First-principles data

* Hf2SiAs3 (No. 115): Eliashberg theory (on r2SCAN's linear response, with PBEsol's spin-orbit correction) Sommerfeld coefficient γ (r2SCAN, SOC-corrected where applicable) 5.15 mJ/(mol K²), superconducting transition temperature from anisotropic Eliashberg theory in r2SCAN, including any correction for spin-orbit coupling 0.4 K, electron-phonon coupling strength 0.415, r2SCAN superconducting transition temperature from isotropic Eliashberg theory including any spin-orbit correction 0.3 K, clean-limit London penetration depth (r2SCAN, with any spin-orbit correction) 63 nm, r2SCAN superconducting coherence length in the clean limit, including any spin-orbit correction 1796 nm
* Ni3Si4 (R-3m): r2SCAN with the coupling to phonons Sommerfeld coefficient γ (r2SCAN, SOC-corrected where applicable) 7.07 mJ/(mol K²)
* ZrTa3C4 (No. 139): Eliashberg theory (on r2SCAN's linear response, with PBEsol's spin-orbit correction) Sommerfeld coefficient γ (r2SCAN, SOC-corrected where applicable) 10.14 mJ/(mol K²), superconducting transition temperature from anisotropic Eliashberg theory in r2SCAN, including any correction for spin-orbit coupling 9.5 K, electron-phonon coupling strength 0.83, isotropic Eliashberg Tc 9.1 K, r2SCAN Fermi-surface spread of the superconducting gap Δk, including any spin-orbit correction 30 %, intrinsic London penetration depth 38 nm
* Ti6O2N (P-31m): r2SCAN with the coupling to phonons Sommerfeld coefficient γ (r2SCAN, SOC-corrected where applicable) 24.18 mJ/(mol K²)
* LiCa2Al3 (No. 166): r2SCAN with the coupling to phonons Sommerfeld coefficient γ (r2SCAN, SOC-corrected where applicable) 11.52 mJ/(mol K²)
* Dy2Ni2Cd3 (No. 65): r2SCAN with the coupling to phonons Sommerfeld coefficient γ (r2SCAN, SOC-corrected where applicable) 11.45 mJ/(mol K²)
* Sc2AgSi2 (No. 127): r2SCAN with the coupling to phonons Sommerfeld coefficient γ (r2SCAN, SOC-corrected where applicable) 8.78 mJ/(mol K²)
* Sc5SiSe4 (No. 87): r2SCAN with the coupling to phonons Sommerfeld coefficient γ (r2SCAN, SOC-corrected where applicable) 15.66 mJ/(mol K²)
* Ag5Al6 (C2/m), spin-orbit: if heavy: r2SCAN with the coupling to phonons Sommerfeld coefficient γ (r2SCAN, SOC-corrected where applicable) 10.51 mJ/(mol K²)
* ZrRh (No. 63): r2SCAN with the coupling to phonons Sommerfeld coefficient γ (r2SCAN, SOC-corrected where applicable) 4.98 mJ/(mol K²)
* Sc2Ni2Cu (No. 71): r2SCAN with the coupling to phonons Sommerfeld coefficient γ (r2SCAN, SOC-corrected where applicable) 8.86 mJ/(mol K²)
* Nb3Al2 (No. 127): r2SCAN with the coupling to phonons Sommerfeld coefficient γ (r2SCAN, SOC-corrected where applicable) 4.98 mJ/(mol K²)
* Nb2NiSi2 (No. 71): r2SCAN with the coupling to phonons Sommerfeld coefficient γ (r2SCAN, SOC-corrected where applicable) 3.27 mJ/(mol K²)
* Nb4C3 (No. 12), spin-orbit: if heavy: r2SCAN with the coupling to phonons Sommerfeld coefficient γ (r2SCAN, SOC-corrected where applicable) 9.46 mJ/(mol K²)
* Sc8As4Se3 (C2/m): r2SCAN with the coupling to phonons Sommerfeld coefficient γ (r2SCAN, SOC-corrected where applicable) 22.39 mJ/(mol K²)
* Ti8ON7 (No. 225): r2SCAN with the coupling to phonons Sommerfeld coefficient γ (r2SCAN, SOC-corrected where applicable) 24.03 mJ/(mol K²)